First-principles data

At the r²SCAN level, PtLa<sub>2</sub>Ca (space group Cmcm, No. 63) shows a Ca 3d contribution to N(E<sub>F</sub>) in states per eV per Ca atom of 0.50, a La 5d contribution to N(E<sub>F</sub>) in states per eV per La atom of 1.09, a La 4f contribution to N(E<sub>F</sub>) in states per eV per La atom of 0.096 and a Pt 5d contribution to N(E<sub>F</sub>) in states per eV per Pt atom of 0.18.

According to r²SCAN, Sn-119 Mossbauer data on Sn<sub>4</sub>RhMg (space group I4/mcm, No. 140) has a Sn isomer shift relative to CaSnO<sub>3</sub> or SnO<sub>2</sub> of 2.35 mm/s, a nuclear quadrupole splitting of Sn of 0.52 mm/s, a Sn-site V<sub>zz</sub> of -5.88 ×10²¹ V/m² and an electric field gradient asymmetry η at the tin nucleus of 0.62.

According to HSE06, Li3Mg2PaSe6 (space group C2/m) has a calculated energy band gap of 2.7 eV.

According to r2SCAN+U, VLiNa<sub>4</sub>Cl<sub>8</sub> (space group Cmmm, No. 65) has a nearest-neighbour bond length d(V–Cl) of 2.39 angstrom, a nearest-neighbour bond length d(Li–Cl) of 2.48 angstrom and a nearest-neighbour bond length d(Na–Cl) of 2.73 angstrom.

According to r²SCAN, PrAu2In (space group Fm-3m) has a 5p orbital population per In atom (occupied states) of 2.3 and an occupied In 5p band center relative to the Fermi level of -2.70 eV.

According to r²SCAN, Pd6Zn (space group R-3m) has a ρλ along the worst axis of 9.22 ×10⁻¹⁶ Ω m².

At the r²SCAN level, Ga<sub>2</sub>Y<sub>4</sub>S (space group C2/m, No. 12) shows a single-crystal elastic constant C46 of 9.9 GPa.

According to r²SCAN, Rh<sub>3</sub>Ru<sub>2</sub>La<sub>8</sub> (space group C2/m, No. 12) has a plasma energy of 2.38 eV, a r.m.s. Fermi speed of 3.34 ×10⁵ m/s, a ρ<sub>0</sub> × λ of 31.0 ×10⁻¹⁶ Ω m², a lowest plasma frequency ω<sub>p</sub> of 2.32 eV, a largest intraband plasma frequency of 2.44 eV and a resistivity × MFP along the best axis of 29.7 ×10⁻¹⁶ Ω m².

At the r2SCAN+rVV10 level, PH<sub>4</sub>I (space group P4/nmm, No. 129) shows a B/G of 1.77, a longitudinal acoustic velocity of 3.17 km s⁻¹, a S-wave velocity V<sub>S</sub> of 1.80 km s⁻¹, a Debye velocity of 2.00 km s⁻¹, a Debye temperature of 241 K and a theoretical minimum κ<sub>L</sub> of 0.62 W/m-K.

According to r²SCAN, PtBa<sub>2</sub>O<sub>4</sub> (space group I4<sub>1</sub>/acd, No. 142) has a valence-band hole effective mass within the ab plane of 1.3 m_0 and a c-axis hole effective mass of 9.8 m_0.

According to r²SCAN, SnPd<sub>2</sub>La (space group P6<sub>3</sub>/mmc, No. 194) has an abs. cross section per particle volume (small sphere in water, 400–700 nm) of 20 μm²/μm³ and an abs. cross section per particle volume (small sphere in water, 700–1350 nm) of 10 μm²/μm³.

At the r2SCAN+U level, PdFeTeO<sub>6</sub> (space group P4<sub>2</sub>nm, No. 102) shows an electron effective mass of 1.60 m_0.

According to r²SCAN, AgNaK<sub>2</sub>F<sub>6</sub> (space group Fm-3m, No. 225) has an electron effective mass of 3.10 m_0.

At the r2SCAN+rVV10 level, SnTmRbBr<sub>6</sub> (space group P312, No. 149) shows a conduction-band density-of-states effective mass of 2.1 m_0, an electron effective density of states (Nc) at room temperature of 7.8e+19 cm^-3, a gap to the next-higher conduction band of 0.14 eV, a hole effective mass m<sub>h</sub>* of 5.4 m_0, a density-of-states mass m<sub>d</sub>* for holes of 5.9 m_0 and a hole effective density of states (Nv) at room temperature of 3.6e+20 cm^-3.

According to r²SCAN, In<sub>2</sub>Ni<sub>9</sub>Sb (space group P4/mmm, No. 123) has a N(E<sub>F</sub>) with SOC of 0.57 per eV per atom.

At the r²SCAN level, ZnNi<sub>4</sub>La (space group F-43m, No. 216) shows a La 5d contribution to N(E<sub>F</sub>) in states per eV per La atom of 0.16, a La 4f contribution to N(E<sub>F</sub>) in states per eV per La atom of 0.067, a Ni 3d contribution to N(E<sub>F</sub>) in states per eV per Ni atom of 0.51 and a Zn 3d contribution to N(E<sub>F</sub>) in states per eV per Zn atom of 0.002.